DFT results

We ran HSEsol on the (010) surface of TiMoAl2 (Imm2) (12.6 Å film) and found that its WF is 4.32 eV.
When a Fe_{Nb} center in NbWS4 (P-6m2, hexagonal) (1 in 4) is calculated with r2SCAN+D3(BJ), the mean density of states in a window of roughly ±0.4 eV centred on EF is 0.176 states/eV per atom.